Calculated properties

low-density a-InGaZnO4 model with ρ = 5.53 g·cm⁻³, In atom (bonded to 5 O; 3.34 Å from the defect) at interstitial H (charge -1; as a hydroxyl; nearest metals Zn at 2.6 Å, In at 2.8 Å, Ga at 2.9 Å, Ga at 2.9 Å and In at 3.1 Å) by r²SCAN (remark: such values missed their lab check, which had only other elements; a learned potential made the glass; it may ionize in a larger cell; metals trap two of the electrons, and in HSE06 such forms are almost never as stable as charge +1) => ¹¹⁵In quadrupolar coupling constant C_Q -344 MHz, asymmetry parameter η of the electric field gradient tensor 0.73